Crystal  Space group  System  Theory  Result
Cr<sub>4</sub>ZnSiC<sub>2</sub>  P-6m2  ε<sub>biax</sub> = -0.8% in the (0001) plane  DFT (PBEsol)  strain normal to the (0001) plane 0.648 %
WTaTe<sub>4</sub>  -  two-dimensional structure, strained +1.5% along both in-plane axes  RPBE  density of states within about 0.2 eV of the Fermi level 0.372 states/eV per atom
ordered Ga<sub>0.5</sub>Al<sub>0.5</sub>Bi  R3m  using the GaAlSb<sub>2</sub> cell parameters  DFT (PBEsol)  elastic constant C44 19.39 GPa; Poisson's ratio (Hill average) 0.347; longitudinal speed of sound in a polycrystal 3.588 km/s; transverse speed of sound in a polycrystal 1.736 km/s; elastic Debye temperature 189.4 K
Tm<sub>9</sub>Mn<sub>4</sub>C  Cmcm  -  DFT (PBE)  volume 21.9 Å³ per atom